We ran r²SCAN on interstitially incorporated Mo in amorphous Na2Si2O5 (average of the lowest-energy sites of the cells) (remark: not checked against measurements; a learned potential made the glass) and found that its charge-state transition level (3+/2+) referenced to the VBM is 1.65 eV, its charge-state transition level (2+/1+) referenced to the VBM is 2.80 eV and its charge-state transition level (1+/0) referenced to the VBM is 2.96 eV.
We ran HISS on C on O's site next to a vacancy of O in monoclinic HfO2 [P21/c] (on the O site with 4 Hf neighbours at a mean 2.20 Å and the O site with 3 Hf neighbours at a mean 2.08 Å, net spin 1 μB at charge -1 and 0 μB at charge -2, in a metastable form at charge -2) (remark: this method missed its lab check) and found that its charge-state transition level (1−/2−) referenced to the VBM is 5.65 eV and its charge-state transition level (1−/2−) under the CBM is 0.92 eV.